Calculated properties

1. TiTaMo (space group Imma), +1.8% [100]/[001] shear strain: EAM (force field) E(ε) − E(0) 1.486 meV/atom, τ 1.496 GPa
2. rocksalt yttrium(III) nitride: optB86b-vdW VRH Poisson's ratio 0.198, polycrystalline P-wave velocity 7.566 km s⁻¹, aggregate shear-wave velocity VS 4.643 km s⁻¹, Debye temperature from elastic constants 625.5 K
3. Zr4HfSe10 (space group Immm): r2SCAN+D3(BJ) density of states N(E) averaged over approximately EF ± 0.4 eV 0.474 states/eV per atom
4. MoNiSi (space group F-43m): DFT (PBE) density of states N(E) averaged over approximately EF ± 0.2 eV 0.925 states/eV per atom, average band velocity magnitude at EF 2.016 10⁵ m/s, degree of spin polarisation around EF 24.32 %, maximum local spin moment 1.095 μB
5. GaAl3O6 (space group R3), +2.4% (0001) biaxial strain: PBE+D3 average electron effective mass 0.34 mₑ
6. Fe2PtNi5 (space group Pmm2): PET-OMat-S (machine-learned potential) bulk modulus 148 GPa
7. InPS4 (space group I-4), -2% (001) biaxial strain: DFT (PBE) out-of-plane strain ε⊥ for the (001) orientation 2.110 %
8. Cs2PbSnI6 (space group P4/mmm): PET-MAD-S 1.6 (machine-learned potential) (remark: without LO-TO splitting) ω_max(Γ) 120 cm^-1